Computed values

compound  case  method  remark  result
homogeneous gas-phase silylation step Co(CH2CHCH2)(CO)3 + SiH2Cl2 → Co(SiHCl2)(CO)3 + CH3CHCH2  -  PW6B95-D3(BJ)//ωB97X-D3(BJ)  not checked against measurements  ΔH of reaction at 298 K 10.1 kJ mol⁻¹
gas-phase reaction Ni(Me-amd)2 → Ni(Me-amd)(CH3) + CH3NCNCH3  Me-amd: N,N'-dimethylacetamidinate  ωB97M-V//PBE0-D3(BJ)  not checked against measurements; unsure, as CCSD(T) disagrees; a ground state's spin is unsure  molar reaction enthalpy at 298 K 234.7 kJ mol⁻¹
the gas-phase silylation Si(CH3)4 + SiH4 → CH3Si(CH3)2SiH3 + CH4  -  CCSD(T)//ωB97X-D3(BJ)  not checked against measurements  ΔH of reaction at 298 K 6.1 kJ mol⁻¹
gas-phase reaction Zr(NHEt)(NMe2)3 → ZrH(NMe2)3 + HN=CHMe  -  CCSD(T)//PBE0-D3(BJ)  not checked against measurements  enthalpy change of the reaction at 298 K 177.8 kJ mol⁻¹
the gas-phase reaction SiH3N(C(CH3)(NCH3))(CH3) → SiH3N(C(CH3)(N))(CH3) + CH3  -  ωB97M-V//PBE0-D3(BJ)  not checked against measurements  molar reaction enthalpy at 298 K 329.4 kJ mol⁻¹
gas-phase reaction Ru(C2H5)Cp(CO)2 + cyclo[OSiH2OSiH2OSiH2] → Ru(OSiH2OSiH2OSiH2CH2CH3)Cp(CO)2  second reactant: a molecular model of a siloxane ring of three Si; surface modeled: silica  r²SCAN-D4//ωB97X-D3(BJ)  not checked against measurements  ΔH of reaction at 298 K 76.7 kJ mol⁻¹
gas-phase reaction SiMe3(NHSiMe3) + NH3 → SiMe3(NH2) + SiMe3(NH2)  -  ωB97M-V//PBE0-D3(BJ)  not checked against measurements  enthalpy change of the reaction at 298 K 16.5 kJ mol⁻¹; Gibbs free energy change of the reaction at 298 K and 1 bar 5 kJ mol⁻¹; Gibbs free energy change of the reaction at 500 K and 1 bar -5 kJ mol⁻¹; Gibbs free energy change of the reaction at 700 K and 1 bar -16 kJ mol⁻¹
the gas-phase reaction InMe3 + HF → InMe2F + CH4  -  r²SCAN-D4//PBE0-D3(BJ)  not checked against measurements  enthalpy change of the reaction at 298 K -127.7 kJ mol⁻¹